First-principles data

PBEsol with a finer k-mesh on r2SCAN+rVV10 geometries gives a shorted metal-ferroelectric-metal structure of Pca2_1 Hf0.5Zr0.5O2(001) with Ti-terminated TiN(111) as top and bottom electrodes (8 cation planes thick, ordered alloy, rock-salt TiN strained to fit the film, abrupt single-domain model, polarization counted from cubic fluorite, with 1/2 O removed and 1/2 F added for each outermost cation at its top interface, polarized toward the top interface) (remark: not checked against measurements; the reference film became distorted at an interface; includes any change in the interface's reconstruction) an energy change from the stoichiometric interface (relative to O2 and F2 at 0 K, uncorrected) of 0.76 eV per O replaced. spin-polarized r2SCAN+rVV10 on geometries relaxed without spin gives a shorted capacitor of polar (Pca21) Hf0.5Zr0.5O2 (001) between O-ended IrO2(100) electrodes (8 cation planes thick, ordered alloy, rutile IrO2 strained to fit the film, abrupt single-domain model, polarization counted from cubic fluorite, with 1/2 O removed and 1/2 F added for each outermost cation at its top interface, polarized toward the top interface) (remark: not checked against measurements; an electrode reconstructed; the film became distorted at an interface; the reference film became distorted at an interface; includes any change in the interface's reconstruction) an energy change from the stoichiometric interface (relative to O2 and F2 at 0 K, uncorrected) of -0.95 eV per O replaced.